Calculated properties

At the r2SCAN-D4/SMD//B3LYP-D4 with 12 explicit outer waters level, the aqueous equilibrium [TaO(OH)3(H2O)2] + HF ⇌ [TaF(OH)4(H2O)] + H2O (remark: not checked against measurements, and ωB97M-V/SMD's mean absolute error on binding constants is 1.8 log units) shows a decimal logarithm of the equilibrium constant K at 25 °C of 6.0.
According to ωB97M-V//PBE0-D3(BJ), the gas-phase reaction SeH(NHMe) → SeH + NHMe (remark: not checked against measurements) has a DH_298 (bond dissociation enthalpy) of 214.9 kJ/mol, a reaction free energy at 298 K and 1 bar of 170 kJ/mol, a reaction free energy at 500 K and 1 bar of 139 kJ/mol and a reaction free energy at 700 K and 1 bar of 108 kJ/mol.
According to PBEsol ΔSCF on r2SCAN+rVV10 geometries, an O atom (in C8H11O2Si; bonded to C and Si; one of 2 alike) of reacted SiPh(OMe)3 (split into C8H11O2Si (on O) and CH3O (on Si)) on dried non-crystalline SiO2 with strained, surface-exposed Si and free OH at an areal density of 1.4 nm⁻² (coverage 0.69 per nm²) (remark: its lab check passed, but had no case like this; one small patch, and a learned potential made the glass; the surface is metastable, as it has a lower form; other products may be lower) has an O 1s core-level binding energy (CLBE, from the surface's pre-adsorption vacuum level, aligned to one measured peak) of 537.07 eV and an O 1s CLS relative to the substrate component of -1.10 eV.
At the r2SCAN+rVV10//rev-vdW-DF2 level, the reaction Ru(cymene)(chd)* + O* → Ru(cyclo[C(CH(CH3)2)CHCHC(CH2)CHCH])(chd)* + OH* on Ru(0001) (chd: 1,3-cyclohexadiene, cymene: p-cymene) (remark: the same calculation in rev-vdW-DF2 missed its lab check) shows a transition-state energy relative to the separately adsorbed reactants of 1.52 eV.
According to TASK on r2SCAN geometries, the (0001) extrinsic stacking fault in hexagonal SZn (P6_3mc) (repeated every 53 Å) (remark: not checked against measurements) has a computed band-gap shrinkage of 0.032 eV, a valence band edge shift with respect to the perfect crystal of 0.001 eV and a conduction band offset relative to the perfect crystal (positive upward) of -0.031 eV.
At the PBEsol level, (Al + Ta)-doped rutile TiO2 (8-f.u. cell, Ti sites substituted with 1 Al and 1 Ta) (lowest arrangement found, (001) film at 0% biaxial strain, space group Cm, the ideal rutile cell's axes a ≤ b) (remark: not checked against measurements) shows a cell parameter a of 4.592 Å, a unit cell parameter b of 4.592 Å, a lattice parameter c of 2.949 Å, a volume per formula unit of 31.10 Å3 and a maximum deviation of the cell angles from 90° of 0.2 degrees.
At the r2SCAN+rVV10//rev-vdW-DF2 level, cyclo[CH2CH2CH2CH2CH2CH2](ads) → cyclo[CH2CH2CH2CH2CH2CH](ads) + H(ads) over Si-terminated Mo3Si (110) (remark: the same calculation in rev-vdW-DF2 missed its lab check; the barrier may be too low, as DFT didn't follow the whole path) shows an E_a from the adsorbed reactant of 1.36 eV and a transition-state level on the energy profile, with the gas-phase reactant as zero of 0.80 eV.
At the ωB97X-D3(BJ) level, gaseous In(SiMe3)Cl2 (name: dichloro(trimethylsilyl)indium) shows an In–Si separation of 2.536 Å, a center-to-ligand In-Cl separation of 2.331 Å, a θ(Cl–In–Cl) of 108 degrees, a minimum Cl-In-Si angle of 125 degrees and a largest chlorine–indium–silicon bond angle of 127 degrees.
According to HSE06, Nb on Si's site in Si2ON2 (Cmc21) (remark: this method missed its lab check on levels) has an emission FWHM at 300 K for electron capture in charge state +1 of 0.76 eV.
According to r2SCAN+rVV10, one NO molecule in amorphous carbon hydrogenated to 36 at.% H (model composition C96H54) (at one cell's bottleneck, centred 1.7 Å from the nearest atom of the undisturbed glass, closest contact N to H 1.81 Å, at the transition state) (remark: the glass is a bond-switching model; the search can miss sites where the gas takes an electron or reacts) has a net charge of the molecule from Bader analysis of -0.12 e, a fraction of the gas-phase spin moment remaining localized on the molecule of 0.96, a molecular bond length of 1.173 Å, a largest shift in position of a host atom of 0.21 Å and a strain energy of the glass network of 0.24 eV.
At the transition-state theory on optB88-vdW//r2SCAN+rVV10 (no better than guessing on published processes) level, the initial uptake of Si2H6 with no inhibitor on adsorbate-free Si(100) with dimers buckled in a p(2×2) pattern relative to a-Al2O3 (OH coverage 7.2 nm⁻²) (precursor at 10 Pa) (remark: r2SCAN+rVV10 missed its lab check on sticking probabilities; first steps on ideal surfaces, not a film's selectivity; one patch of a glass that a learned potential made; the slab has a lower form; this approach missed its lab check on selectivity) shows a log10 of the ratio of the uptake rate on bare Si to that on Al2O3 at 400 °C of 5.4.
At the HSE06 level, the Ge(001)/HfO2 interface structure (interface 1, the upper (001) face of Ge against HfO2) (remark: one small model of the interface; this method missed its lab check) shows a valence-band offset between Ge and amorphous HfO2, positive when the Ge VBM is higher of 1.89 eV and a ΔE_C = E_C(a-HfO2) − E_C(Ge) of 3.00 eV.